DFT results

MACE-MPA-0 (machine-learned potential) run on ordered Sn₀.₆Si₀.₃Ge₀.₁ (space group R3m), +1% uniaxial deformation along [112̄0] finished: E_strained − E_unstrained = 0.426 meV per atom, σ_uniaxial (tensile > 0) = 0.469 GPa
MACE-MPA-0 (machine-learned potential) run on Ag₃As₁₁ (space group Cm), +1% biaxial strain parallel to (001) finished: E_strained − E_unstrained = 0.867 meV per atom
r2SCAN run on chalcostibite copper antimony disulfide, -2.4% biaxial strain parallel to (100) finished: E_strained − E_unstrained = 8.977 meV per atom, half-trace of the in-plane stress tensor (compression negative) = -3.016 GPa
r2SCAN run on SrCaBi₂O₆ (space group R3), -0.75% biaxial strain parallel to (101̄0) finished: E_strained − E_unstrained = 0.717 meV per atom, half-trace of the in-plane stress tensor (compression negative) = -1.023 GPa